DFT results

LDA (VWN) gives HgGaCl [P3m1, #156] an electron effective mass of 0.33 m0. HLE16 predicts that FrLuSe2 [P63/mmc, #194] has an electron effective mass of 0.64 m0. r2SCAN+rVV10 predicts that Cd3Zn2SeSTe3 [Cm] has an electron effective mass of 0.11 m0. r2SCAN+rVV10 predicts that AcCuSO6 [P312, #149] has an electron effective mass of 1.80 m0. TASK predicts that KAuTe2 [P4/mbm] has an electron effective mass of 0.65 m0. TASK predicts that LuFCl2 [C2/c, #15] has an electron effective mass of 1.01 m0. TASK gives CsAgS [P4/nmm, #129] an electron effective mass of 0.36 m0. r2SCAN+SOC gives CsSrTlCl6 [P312] an electron effective mass of 1.32 m0. r²SCAN gives Cs3KMoWO8 [P3m1, #156] (remark: doubtful) an electron effective mass of 4.25 m0. HISS+SOC predicts that MgBi2O6 [C2/m, #12] has an electron effective mass of 0.31 m0. MS1 predicts that Y2C3N6 [C2/m, #12] has an electron effective mass of 0.83 m0. r2SCAN+D3(BJ) predicts that Al2Se2S [Cm, #8] (remark: doubtful) has an electron effective mass of 0.38 m0.